Formula, Symmetry, Method, Density [g/cm³], Energy above competing phases [meV/atom], Cohesive energy [eV/atom], States at Fermi level [per eV per atom], lab value
Ni2Fe, "Cmmm, #65", r2SCAN meta-GGA, 8.77, 12, 4.75, 0.77, "Ni2Fe (awaruite, Pm-3m): density 8.1 g/cm³ (natural mineral, specific gravity, minor Co, S and SiO2)"